GaRhSe3, Vac_Ga[0] defect in a sheet, simulation box of 20 atoms by SCAN => cell spin magnetic moment 1 μ_B, highest spin magnetic moment among all atomic sites 0.332 μ_B
AlInGa2O6 in P31 by TASK => strong-absorption edge at α = 10 × 10⁴ cm⁻¹ 5.473 eV, 589 nm reflectivity 5.628 %, refractive index n (λ = 589 nm) 1.622, extinction coefficient at 589 nm 0.000, refractive index n (λ = 193 nm) 1.819, extinction coefficient at 193 nm 0.343
(010) Ag2SiTe3 surface in P21/c, thickness t = 3.6 Å by optB88-vdW => E_vac − E_CBM 3.85 eV
SrCo3B2 in P6/mmm, neutral B vacancy, 36-atom cell by r2SCAN+rVV10 => density of states within about 0.4 eV of the Fermi energy 0.481 states/eV per atom
Zn2HgCdS4 in Pm, Ga_Cd defect, site fraction 1/4 by r2SCAN-L (remark: doubtful: it includes the strain energy of another functional's geometry) => substitution energy E_sub 0.69 eV
AlGaZn3N4 in Cc by PBEsol => B0 99 GPa
IrRh4 in I4/m by PBEsol => formation enthalpy -0.01 eV per atom
IrLaSbO in P4/nmm by r2SCAN => volume 20.1 Å³ per atom